H2(ad) → 2 H(ad) on the hfac-precovered Rh(211) surface, 2.2 hfac per nm², 1.78 nm² cell, hfac: hexafluoroacetylacetonate
functional: optB88-vdW//rev-vdW-DF2
remark: the same calculation in rev-vdW-DF2 missed its lab check on clean surfaces' barriers; it may split as it lands; the search may have missed a lower arrangement of the layer
E_TS − E_IS, with the adsorbed reactant as initial state: 0.05 eV

reaction Cu(hfac)(cod)* → Cu(cyclo[CH2CH2CHCHCH2CHCHCH])(hfac)* + H* on Al-terminated θ-CuAl2(001) precovered with 21.9 Cu per nm², 1.83 nm² cell, cod: 1,5-cyclooctadiene, hfac: hexafluoroacetylacetonate
functional: rev-vdW-DF2
remark: this method missed its lab check on clean surfaces' barriers; the surface itself rearranges; the layer rearranges into a lower form than its reference; an adsorbed state may be short-lived; it may split as it lands; the barrier may be far too high, as the path may not begin at the reactant's lowest pose; counts from the reactant's rearranged layer; the top may be too high, as its layer is in a higher form than the reactant's; the layer is metastable
E_TS − E_IS, with the adsorbed reactant as initial state: 1.05 eV

the reaction Mo((CH3)3CN)2(N(CH3)2)2* → Mo((CH3)3CN)2(CH3NCH2)(N(CH3)2)* + H* on Mo(110) precovered with 5.7 CH3 per nm², 1.75 nm² cell
functional: optB88-vdW//rev-vdW-DF2
remark: the same calculation in rev-vdW-DF2 missed its lab check on clean surfaces' barriers; getting through the layer probably has a higher barrier
E_TS − E_IS, with the adsorbed reactant as initial state: 1.07 eV
E_TS − E(gas-phase reactant): -0.06 eV

reaction Ni(CO)* → Ni* + CO* on Si-terminated NiSi2(111) precovered with 15.6 Ni per nm², in-plane cell area 1.15 nm²
functional: RPBE//rev-vdW-DF2
E_TS − E_IS, with the adsorbed reactant as initial state: 1.18 eV
reverse activation barrier from the separately adsorbed products: 0.82 eV

reaction Ir(CH2CHCHCH2)(Cp)* → Ir(CH2CHCCH2)(Cp)* + H* on Ir(111) precovered with 7.4 O per nm², in-plane cell area 1.61 nm²
functional: r2SCAN+rVV10//rev-vdW-DF2
remark: the same calculation in rev-vdW-DF2 missed its lab check on clean surfaces' barriers
E_TS − E_IS, with the adsorbed reactant as initial state: 0.58 eV
change in transition-state energy from the clean surface, with both energies relative to the gas: 0.14 eV

dissociation of adsorbed SiHCl3 into SiCl3* and H* on Si-terminated CoSi2(111) bearing 3.6 CO per nm², in-plane cell area 1.12 nm²
functional: optB88-vdW//rev-vdW-DF2
remark: the same calculation in rev-vdW-DF2 missed its lab check on clean surfaces' barriers
E_TS − E_IS, with the adsorbed reactant as initial state: 0.97 eV
E_TS − E(gas-phase reactant): 0.35 eV
change in transition-state energy from the clean surface, with both energies relative to the gas: 0.15 eV

elementary step Zn(C2H5)F* + * → ZnF* + C2H5* on Pt(111)
functional: rev-vdW-DF2
remark: this method missed its lab check; the saddle is mainly another motion than the bond's breaking
E_TS − E_IS, with the adsorbed reactant as initial state: 0.18 eV
E_TS − E(gas-phase reactant): -0.97 eV

splitting of adsorbed HCO into adsorbed CH and one oxygen adatom on the silicon-terminated (210) face of HfSi (axis lengths b < c < a)
functional: RPBE//rev-vdW-DF2
E_TS − E_IS, with the adsorbed reactant as initial state: 0.83 eV

bond-breaking step that turns adsorbed Hf(NH3)Cl3 into adsorbed Hf(NH3)Cl2 plus chlorine adatom on Hf/N-terminated HfN(100)
functional: optB88-vdW//rev-vdW-DF2
remark: the same calculation in rev-vdW-DF2 missed its lab check
E_TS − E_IS, with the adsorbed reactant as initial state: 0.37 eV

reaction CH3CHC* → CH2CHC* + H* on Al-terminated D023-ZrAl3(110)
functional: rev-vdW-DF2
remark: this method missed its lab check
E_TS − E_IS, with the adsorbed reactant as initial state: 1.18 eV

the reaction Mo(C6H6)* → Mo(cyclo[CCHCHCHCHCH])* + H* on Si-terminated Mo5Si3(110)
functional: r2SCAN+rVV10//rev-vdW-DF2
remark: the same calculation in rev-vdW-DF2 missed its lab check
E_TS − E_IS, with the adsorbed reactant as initial state: 1.72 eV

Al(CH3)2Cl* → Al(CH3)Cl* + CH3* on PF3-precovered (2.9 nm⁻²) Al/Ir-terminated IrAl(110), in-plane cell area 1.02 nm²
functional: r2SCAN+rVV10//rev-vdW-DF2
remark: the same calculation in rev-vdW-DF2 missed its lab check on clean surfaces' barriers; a bond is so stretched that an adsorbate may be little more than its pieces; it may split as it lands; the saddle has no imaginary mode on a rigid slab
E_TS − E_IS, with the adsorbed reactant as initial state: 0.15 eV

reaction Co(tmeda)(C2H4)Cl* → Co(tmeda)Cl* + C2H4* on Co(0001), tmeda: tetramethylethylenediamine
functional: rev-vdW-DF2
remark: this method missed its lab check; a bond is so stretched that an adsorbate may be little more than its pieces; only an estimate, as no saddle converged
E_TS − E_IS, with the adsorbed reactant as initial state: 0.09 eV

HCl dissociation (HCl* → Cl* + H*) on NbSi2(10-12), Si terminated, at a Cl precoverage of 5.2 per nm², in-plane cell area 1.53 nm²
functional: optB88-vdW//rev-vdW-DF2
remark: the same calculation in rev-vdW-DF2 missed its lab check on clean surfaces' barriers
E_TS − E_IS, with the adsorbed reactant as initial state: 0.33 eV
reverse activation barrier from the separately adsorbed products: 1.43 eV

reaction Si3H8* → SiH3SiH2* + SiH3* on Si-terminated PtSi(011) (axes b < a < c) precovered with 3.8 CH3 per nm², in-plane cell area 1.58 nm²
functional: optB88-vdW//rev-vdW-DF2
remark: the same calculation in rev-vdW-DF2 missed its lab check on clean surfaces' barriers
E_TS − E_IS, with the adsorbed reactant as initial state: 0.69 eV
reverse activation barrier from the separately adsorbed products: 2.10 eV
E_TS − E(gas-phase reactant): 0.01 eV
change in transition-state energy from the clean surface, with both energies relative to the gas: -0.08 eV

reaction Si2H6* → 2 SiH3* on Ru/Si-terminated CsCl-type RuSi(110) precovered with 7.2 Cl per nm², in-plane cell area 0.97 nm²
functional: rev-vdW-DF2
remark: this method missed its lab check on clean surfaces' barriers; the surface itself rearranges; the layer rearranges into a higher form than its reference, and a lower one may exist
E_TS − E_IS, with the adsorbed reactant as initial state: 0.69 eV
reverse activation barrier from the separately adsorbed products: 0.62 eV
change in transition-state energy from the clean surface, with both energies relative to the gas: 0.78 eV